When TlCuZrSe3 (space group Cmcm) (temperature: 600, bands: hse06, carriers: electrons, doping: 19) is calculated with perturbation theory (r²SCAN), the electronic contribution to the dielectric constant as entered in AMSET is 11.9. When Tl2SiTe2Se (space group P21/c) (temperature: 600, bands: hse06, carriers: electrons, doping: 19) is calculated with perturbation theory (r²SCAN), the electronic contribution to the dielectric constant as entered in AMSET is 10.6. We ran perturbation theory (r²SCAN) on ZnAs (space group Pbca) (temperature: 300, bands: hse06, carriers: electrons, doping: 19) and found that its electronic contribution to the dielectric constant as entered in AMSET is 16.5. We ran perturbation theory (r²SCAN) on CuBeGaSe3 (space group Cm) and found that its electronic contribution to the dielectric constant as entered in AMSET is 7.7.